DFT results

## Sm2Co2Si2B [C2/m, #12]
r2SCAN results
remark: 4f moments left out
magnetic moment per atom: 0.00 μB/atom